{"formula": "α-Ga2O3 (R-3c) with Ce on 1.56% of the Ga sites (6.5×10²⁰ cm⁻³)", "case": "periodic array of neutral dopants, at the undoped r2SCAN lattice, no spin-orbit coupling", "xc": "LAK on r2SCAN geometries", "remark": "not checked against measurements; dopant states pin the Fermi level, so the carrier count is an estimate", "mean energy of the second-lowest minority-spin Ce f level in the conduction band (above the valence band edge) [eV]": 7.05, "bottom of the second-lowest minority-spin Ce f level in the conduction band (above the valence band edge) [eV]": 7, "top of the second-lowest minority-spin Ce f level in the conduction band (above the valence band edge) [eV]": 7.09, "filling of the second-lowest minority-spin Ce f level in the conduction band [%]": 0.0, "share on Ce of the second-lowest minority-spin Ce f level in the conduction band [%]": 74}